Simulation summary

DFT (PBEsol) gives PdNi3Au3In3 (P3m1) a density of states within about 0.4 eV of the Fermi level of 0.535 states/eV per atom.
vdW-DF-cx gives a neutral Sr vacancy in SrMg8Zn4 (I4/mmm) (52-atom cell) a density of states within about 0.4 eV of the Fermi level of 0.402 states/eV per atom.
optB88-vdW gives MgLaZn2In (I-4m2) a density of states within about 0.4 eV of the Fermi level of 0.571 states/eV per atom.
hybrid DFT (HSE06) gives neutral V(Au) (site 2 of 5) in Au5Ag (Amm2) (36-site supercell) a density of states within about 0.4 eV of the Fermi level of 0.261 states/eV per atom.
DFT (r2SCAN) predicts that TiHf2NbO8 (Cmm2) has a density of states within about 0.4 eV of the Fermi level of 0.250 states/eV per atom, a spin polarisation near the Fermi level of 71.89 % and a largest spin moment on one atom of 0.532 μB.
DFT (r2SCAN) gives a neutral Mn-on-Si antisite (5-fold site) in LaYMn4Si4 (P4/mmm) (30-atom cell) (remark: doubtful) a density of states within about 0.4 eV of the Fermi level of 0.643 states/eV per atom, a spin polarisation near the Fermi level of -27.61 %, a net spin moment of the cell of 23.75 μB and a largest spin moment on one atom of 3.521 μB.
DFT (r2SCAN) predicts that neutral V(Zn) in Sc3ZnO (Pm-3m) (40-site supercell) has a density of states within about 0.4 eV of the Fermi level of 0.629 states/eV per atom.
DFT (PBEsol) predicts that Li(Ag) (site 4 of 5) in Ag5Al3 (R3m) (1 in every 20 substituted) (remark: doubtful) has a density of states within about 0.4 eV of the Fermi level of 0.282 states/eV per atom.
HISS gives dicalcium cuprate (Immm) a density of states within about 0.4 eV of the Fermi level of 0.095 states/eV per atom.
DFT (r2SCAN) predicts that neutral v(C) (site 5 of 6) in Nb3WV2C6 (Pm) (24-site supercell) has a density of states within about 0.4 eV of the Fermi level of 0.394 states/eV per atom.
vdW-DF-C09 gives YTe2 (P4/nmm) (remark: doubtful) a density of states within about 0.4 eV of the Fermi level of 0.161 states/eV per atom.
r²SCAN+SOC predicts that neutral V(Te) in La6BiSb3Te2 (P-1) (36-site supercell) has a density of states within about 0.4 eV of the Fermi level of 0.450 states/eV per atom.
DFT (PBEsol) gives neutral V(Co) in MgZrCo4 (F-43m) (24-site supercell) a density of states within about 0.4 eV of the Fermi level of 1.151 states/eV per atom, a spin polarisation near the Fermi level of -41.49 % and a largest spin moment on one atom of 0.996 μB.
DFT (PBEsol) gives neutral Sn(Fe) in FeCoSn4 (I422) (24-site supercell) a density of states within about 0.4 eV of the Fermi level of 0.604 states/eV per atom, a spin polarisation near the Fermi level of -3.88 % and a largest spin moment on one atom of 0.277 μB.
WC predicts that Mg(Co) in Heusler NbCo2Al (Fm-3m) (25% Mg substitution) has a density of states within about 0.4 eV of the Fermi level of 0.709 states/eV per atom, a spin polarisation near the Fermi level of -15.55 %, a net spin moment of the cell of 2.035 μB and a largest spin moment on one atom of 1.101 μB.
DFT (r2SCAN) gives a neutral F interstitial in Tl2PdCuF6 (I4/mmm) (30-atom cell) (remark: doubtful: the average over energy may be far from the value at the Fermi level itself, and can even change the other way) a density of states within about 0.4 eV of the Fermi level of 0.302 states/eV per atom.
DFT (r2SCAN) gives Mn2Fe3Ge3 (R-3m) a density of states within about 0.4 eV of the Fermi level of 0.749 states/eV per atom, a spin polarisation near the Fermi level of -42.84 % and a largest spin moment on one atom of 3.060 μB.
DFT (r2SCAN) predicts that Zr2TiRuN4 (P2_1/m) has a density of states within about 0.4 eV of the Fermi level of 0.246 states/eV per atom.
r²SCAN-L predicts that neutral V(Nb) in Cs2NbCl4I2 (I4/mmm) (36-site supercell) has a density of states within about 0.4 eV of the Fermi level of 0.664 states/eV per atom.
DFT (r2SCAN) gives neutral Ag(Cu) in AgCuGa (P-6m2) (36-site supercell) (remark: doubtful) a density of states within about 0.4 eV of the Fermi level of 0.277 states/eV per atom.
hybrid DFT (HSE06) predicts that neutral Nb(Ta) in TaNbRu5Co (P4/mmm) (32-site supercell) has a density of states within about 0.4 eV of the Fermi level of 0.839 states/eV per atom.
DFT (PBEsol) gives Hf6TiN7 (R-3m) a density of states within about 0.4 eV of the Fermi level of 0.316 states/eV per atom.
HISS gives Ti2RuCoSi2 (Pmn21) a density of states within about 0.4 eV of the Fermi level of 0.405 states/eV per atom.
HSE06+D3(BJ) predicts that Sb(Sn) (site 2 of 2) in HfNbSn2S8 (P3m1) (1 in every 6 substituted) has a density of states within about 0.4 eV of the Fermi level of 0.208 states/eV per atom.